[DFT-r2SCAN] cubic diamond (carbon), As–As complex (AsC–AsC): E_rel (lowest found at r = 2.52 Å, q = +2, zero at the nearest pair) = -2.19 eV, E_rel (lowest found at r = 2.95 Å, q = +2, zero at the nearest pair) = -2.56 eV, E_rel (lowest found at r = 3.56 Å, q = +2, zero at the nearest pair) = -2.47 eV